Computed values

formula, symmetry, system, theory, remark, result
C3GeSi3Sn, No. 1, "nitrogen atom occupying a carbon lattice site (site 6 of 6), 1 in 12", DFT-PBEsol, -, substitution energy -0.7 eV
(110)-oriented InPdPtY surface, No. 216, 4.7 Å film, PBEsol+DMFT, -, largest lasting moment of a d shell in the paramagnet 0.000 μB; largest instantaneous moment of a d shell 0.686 μB; mass enhancement of the quasiparticles 1.004
HKRb2Te, No. 123, "neutral tellurium vacancy, 40-atom cell, from the pure elements", PET-OMat-S (machine-learned potential), -, defect formation energy 3.7 eV
Ag2CuMg, -, "(100)-oriented slab, about 10 Å thick ({110} on the underlying tetragonal axes)", DFT (LDA), -, density of states within about 0.2 eV of the Fermi level 0.357 states/eV per atom
Ga7P3Sb4, Cm, -, AM05, -, calculated gap between filled and empty levels 0.000 eV
O4Sc2Zn spinel, -, "indium atom occupying a scandium lattice site, 1 in 8", DFT-r2SCAN, -, lattice constant a 8.752 Å; mean distance from the doped site to its 6 nearest neighbours 2.171 Å; change in volume per atom 0.874 %
(010)-oriented BiSe6Sn5 surface, No. 12, 6.2 Å film, HSE12, -, calculated band gap 0.0 eV
Rb2PdN2O4Cl2, Cmce, "neutral Cu interstitial, 44-atom cell", DFT-HSE06, doubtful, calculated widest gap near the Fermi level 1.118 eV